Calculated properties

Compound	Space group	Functional	Result
IrInSe3	R-3, no. 148	r2SCAN+rVV10 shifted to the HSE06 gap	ordinary index no at 589 nm (E ⊥ c) 3.66; refractive index for 589 nm light polarised parallel to the c-axis 2.20
PdLi2K2O4	C2/m, no. 12	r2SCAN shifted to the HSE06 gap	RI at 589 nm (5° from the c axis) 2.08; refractive index at 589 nm nearly normal to the bc plane 2.32; refractive index for 589 nm light polarised parallel to the b-axis 2.40
PbBiBS4	P21	r2SCAN+rVV10 shifted to the HSE06 gap	refractive index at 589 nm nearly normal to the ab plane 2.87; refractive index at 589 nm in a direction 7° from the a axis 3.03; refractive index for 589 nm light polarised parallel to the b-axis 3.37
VCr2O5	I41/amd, no. 141	r2SCAN+U shifted to the HSE06 gap	ordinary index no at 589 nm (E ⊥ c) 2.59; refractive index for 589 nm light polarised parallel to the c-axis 2.23